We ran rVV10 on Bi7SbSe12 (Pm, monoclinic) and found that its G_VRH is 11.72 GPa, its Hill-averaged Young's modulus is 31.24 GPa, its highest Gamma-point phonon wavenumber of the calculated cell is 187.2 cm-1, its formation energy referenced to the Pnma phases of Sb2Se3 and Bi2Se3 is -0.065 meV per atom and its Voigt-Reuss-Hill Poisson ratio ν_VRH is 0.333.
When InS (Pnnm, orthorhombic) is calculated with PBEsol (remark: doubtful: it relaxed to a cell whose proportions differ from the given one's by over 8%), the G_VRH is 20.98 GPa, the Hill-averaged Young's modulus is 52.28 GPa, the Voigt-Reuss-Hill Poisson ratio ν_VRH is 0.246, the aggregate compressional wave velocity VP is 3.423 km/s, the transverse acoustic velocity vT in polycrystalline form is 1.987 km/s and the elastic-constant Debye temperature TD is 231.0 K.
We ran PET-OMat-S+D3(BJ) (machine-learned potential) on Na2LiAg2AuC6 (C2, monoclinic) and found that its G_VRH is 16.35 GPa, its Hill-averaged Young's modulus is 42.15 GPa, its highest Gamma-point phonon wavenumber of the calculated cell is 1989 cm-1, its formation energy referenced to the R32 phases of Na2LiAg3C6 and Na2LiAu3C6 is -1.341 meV per atom, its Voigt-Reuss-Hill Poisson ratio ν_VRH is 0.289 and its aggregate compressional wave velocity VP is 3.759 km/s.
We ran PET-OMat-S (machine-learned potential) on GaAlB2As2P2 (Pm, monoclinic) and found that its G_VRH is 61.12 GPa, its Hill-averaged Young's modulus is 150.6 GPa, its highest Gamma-point phonon wavenumber of the calculated cell is 670.5 cm-1, its formation energy referenced to the Pm phases of GaAlB2P4 and GaAlB2As4 is 11.93 meV per atom, its Voigt-Reuss-Hill Poisson ratio ν_VRH is 0.232 and its HV (empirical estimate) is 9.230 GPa.
We ran SevenNet-l3i5 (machine-learned potential) on K2SrPb2Se4 (C2/m) and found that its G_VRH is 4.61 GPa, its Hill-averaged Young's modulus is 12.65 GPa, its Voigt-Reuss-Hill Poisson ratio ν_VRH is 0.373, its aggregate compressional wave velocity VP is 2.199 km/s, its transverse acoustic velocity vT in polycrystalline form is 0.990 km/s and its elastic-constant Debye temperature TD is 101.5 K.
When CaHfN2 (P4/nmm, tetragonal) is calculated with PET-OMat-S (machine-learned potential), the G_VRH is 29.89 GPa, the Hill-averaged Young's modulus is 82.55 GPa, the c11 is 133.3 GPa, the c12 is 122.7 GPa, the c13 is 85.67 GPa and the c33 is 185.7 GPa.
When Ru2CuZn (P4mm, tetragonal) is calculated with PET-MAD-S 1.6 (machine-learned potential), the G_VRH is 81.02 GPa, the Hill-averaged Young's modulus is 211.5 GPa, the c11 is 326.8 GPa, the c12 is 80.72 GPa, the c13 is 161.9 GPa and the c33 is 188.1 GPa.
When Sc4ZnCd3Sn4 (Imm2, orthorhombic) is calculated with PET-MAD-S 1.6 (machine-learned potential), the G_VRH is 29.63 GPa, the Hill-averaged Young's modulus is 78.33 GPa, the highest Gamma-point phonon wavenumber of the calculated cell is 240.0 cm-1, the Voigt-Reuss-Hill Poisson ratio ν_VRH is 0.322, the aggregate compressional wave velocity VP is 4.055 km/s and the transverse acoustic velocity vT in polycrystalline form is 2.079 km/s.
We ran SevenNet-0 (machine-learned potential) on Sr3PbS4 (P4/mmm, tetragonal) and found that its G_VRH is 24.98 GPa, its Hill-averaged Young's modulus is 64.12 GPa, its c11 is 82.72 GPa, its c12 is 43.16 GPa, its c13 is 23.21 GPa and its c33 is 99.73 GPa.
We ran PET-OMAD-S (machine-learned potential) on Cu2HgSnSeSTe2 (P1, triclinic) and found that its G_VRH is 19.69 GPa, its Hill-averaged Young's modulus is 52.84 GPa, its highest Gamma-point phonon wavenumber of the calculated cell is 294.5 cm-1, its formation energy referenced to the C2 phases of Cu2HgSnSe2Te2 and Cu2HgSnS2Te2 is -0.031 meV per atom, its Voigt-Reuss-Hill Poisson ratio ν_VRH is 0.342 and its aggregate compressional wave velocity VP is 3.535 km/s.
When BeGeSb2 (I-42d, tetragonal) is calculated with PBEsol, the G_VRH is 37.13 GPa, the Hill-averaged Young's modulus is 91.69 GPa, the c11 is 93.55 GPa, the c12 is 40.90 GPa, the c13 is 38.76 GPa and the c33 is 94.72 GPa.
When Y6Al2N (Fm-3m, cubic) is calculated with SevenNet-l3i5 (machine-learned potential), the G_VRH is 19.06 GPa, the Hill-averaged Young's modulus is 52.94 GPa, the c11 is 94.72 GPa, the c12 is 71.80 GPa, the c44 is 26.79 GPa and the Voigt-Reuss-Hill Poisson ratio ν_VRH is 0.389.
We ran MACE-MPA-0 (machine-learned potential) on CaPd2PSb (I4mm, tetragonal) and found that its G_VRH is 16.04 GPa, its Hill-averaged Young's modulus is 45.02 GPa, its c11 is 108.4 GPa, its c12 is 46.35 GPa, its c13 is 73.63 GPa and its c33 is 104.9 GPa.
When ScAlN2 (Pmmm) is calculated with PBEsol, the G_VRH is 170.6 GPa, the Hill-averaged Young's modulus is 411.0 GPa, the Voigt-Reuss-Hill Poisson ratio ν_VRH is 0.204, the aggregate compressional wave velocity VP is 10.42 km/s and the transverse acoustic velocity vT in polycrystalline form is 6.351 km/s.
When Mg3Co2Ga (P4/mmm, tetragonal) is calculated with SevenNet-l3i5 (machine-learned potential), the G_VRH is 20.90 GPa, the Hill-averaged Young's modulus is 56.57 GPa, the c11 is 80.83 GPa, the c12 is 68.28 GPa, the c13 is 57.19 GPa and the c33 is 65.58 GPa.
When BeCd2Zn2Se5 (Imm2, orthorhombic) is calculated with PET-MAD-S 1.6 (machine-learned potential), the G_VRH is 25.12 GPa, the Hill-averaged Young's modulus is 65.80 GPa, the Voigt-Reuss-Hill Poisson ratio ν_VRH is 0.310, the aggregate compressional wave velocity VP is 4.146 km/s, the transverse acoustic velocity vT in polycrystalline form is 2.176 km/s and the elastic-constant Debye temperature TD is 252.0 K.
We ran PET-MAD-S 1.6 (machine-learned potential) on Li2CaCl2Br2 (Cmmm, orthorhombic) and found that its G_VRH is 8.93 GPa, its Hill-averaged Young's modulus is 23.63 GPa, its Voigt-Reuss-Hill Poisson ratio ν_VRH is 0.323, its aggregate compressional wave velocity VP is 3.479 km/s, its transverse acoustic velocity vT in polycrystalline form is 1.779 km/s and its elastic-constant Debye temperature TD is 205.9 K.
When MgYPt2 (P4/mmm, tetragonal) is calculated with PET-MAD-S 1.6 (machine-learned potential), the G_VRH is 35.39 GPa, the Hill-averaged Young's modulus is 95.33 GPa, the c11 is 129.8 GPa, the c12 is 82.12 GPa, the c13 is 93.85 GPa and the c33 is 138.8 GPa.
When TaW5Ti2 (I4/mmm, tetragonal) is calculated with EAM (force field), the G_VRH is 111.6 GPa, the Hill-averaged Young's modulus is 287.8 GPa, the c11 is 340.0 GPa, the c12 is 170.3 GPa, the c13 is 168.0 GPa and the c33 is 360.5 GPa.
When In3Al2AsSb4 (R3m, rhombohedral) is calculated with PET-OMat-S (machine-learned potential), the G_VRH is 21.40 GPa, the Hill-averaged Young's modulus is 55.19 GPa, the c11 is 76.24 GPa, the c12 is 30.54 GPa, the c13 is 24.05 GPa and the c33 is 83.29 GPa.
When Hg3Zn3Se3STe2 (Cm, monoclinic) is calculated with PBEsol, the G_VRH is 18.72 GPa, the Hill-averaged Young's modulus is 50.23 GPa, the highest Gamma-point phonon wavenumber of the calculated cell is 286.9 cm-1, the formation energy referenced to the Cm phases of Hg3Zn3Se4Te2 and Hg3Zn3S4Te2 is -3.524 meV per atom, the Voigt-Reuss-Hill Poisson ratio ν_VRH is 0.342 and the aggregate compressional wave velocity VP is 3.373 km/s.
When Gd3Cu2AgO6 (C2/m, monoclinic) is calculated with HSE06, the G_VRH is 33.76 GPa, the Hill-averaged Young's modulus is 92.30 GPa, the highest Gamma-point phonon wavenumber of the calculated cell is 640.6 cm-1, the maximum atom-resolved spin moment is 6.930 μB, the formation energy referenced to the R-3m phases of GdCuO2 and GdAgO2 is 11.76 meV per atom and the Voigt-Reuss-Hill Poisson ratio ν_VRH is 0.367.
When Ba3Mg2CdO6 (C2) is calculated with PBEsol, the G_VRH is 32.43 GPa, the Hill-averaged Young's modulus is 85.84 GPa, the highest Gamma-point phonon wavenumber of the calculated cell is 613.8 cm-1, the formation energy referenced to the P3121 phases of BaMgO2 and BaCdO2 is 0.349 meV per atom, the Voigt-Reuss-Hill Poisson ratio ν_VRH is 0.324 and the aggregate compressional wave velocity VP is 4.838 km/s.
We ran MACE-MPA-0 (machine-learned potential) on BaLaTi2O5 (P4/mmm) and found that its G_VRH is 74.78 GPa, its Hill-averaged Young's modulus is 192.8 GPa, its c11 is 293.4 GPa, its c12 is 136.3 GPa, its c13 is 90.23 GPa and its c33 is 196.0 GPa.